compound; space group; system; functional; remark; result
ordered MoS1.5Te0.5; No. 12; ultrathin sheet, 1 layer; HSE06+D3; -; calculated smallest direct gap 2.052 eV
O8SiTi3; No. 10; neutral Ti vacancy defect (Vac_Ti) (site 1 of 2), 48-atom cell, from the pure elements; AM05; doubtful: it includes the strain energy of another functional's geometry; formation energy 14.27 eV